Simulation summary

DFT-r2SCAN run on orthorhombic Cu2ZnGeS4 finished: ν of the strongest IR band = 359 cm⁻¹, IR intensity of the most intense mode = 236 km/mol, total infrared intensity = 1551 km/mol, highest LO frequency of the IR-active modes = 397 cm⁻¹
r²SCAN+U and HSE06 run on krausite (KFe(SO4)2·H2O) finished: ν of the strongest IR band = 1083 cm⁻¹, IR intensity of the most intense mode = 1506 km/mol, total infrared intensity = 11600 km/mol, highest LO frequency of the IR-active modes = 3574 cm⁻¹
DFT-r2SCAN run on alpha-TeO2 finished: ν of the strongest IR band = 584 cm⁻¹, IR intensity of the most intense mode = 939 km/mol, total infrared intensity = 3579 km/mol, highest LO frequency of the IR-active modes = 800 cm⁻¹
r²SCAN+rVV10 and r²SCAN run on C9H20Br5N (I-4) finished: ν of the strongest IR band = 628 cm⁻¹, IR intensity of the most intense mode = 182 km/mol, total infrared intensity = 1386 km/mol, highest LO frequency of the IR-active modes = 3138 cm⁻¹
DFT-r2SCAN run on CaGa2As2O7 (R32) finished: ν of the strongest IR band = 563 cm⁻¹, IR intensity of the most intense mode = 1684 km/mol, total infrared intensity = 6987 km/mol, highest LO frequency of the IR-active modes = 979 cm⁻¹
r²SCAN+rVV10 and r²SCAN run on Cs2AgInCl6 double perovskite (Fm-3m) finished: ν of the strongest IR band = 263 cm⁻¹, IR intensity of the most intense mode = 738 km/mol, total infrared intensity = 1356 km/mol, highest LO frequency of the IR-active modes = 290 cm⁻¹
r²SCAN+rVV10 and PBEsol+U run on Cs2MnSnTe4 (Fddd) finished: ν of the strongest IR band = 162 cm⁻¹, IR intensity of the most intense mode = 369 km/mol, total infrared intensity = 681 km/mol, highest LO frequency of the IR-active modes = 209 cm⁻¹
DFT-r2SCAN run on AuAsF6 (Ia-3) finished: ν of the strongest IR band = 647 cm⁻¹, IR intensity of the most intense mode = 1204 km/mol, total infrared intensity = 1848 km/mol, highest LO frequency of the IR-active modes = 707 cm⁻¹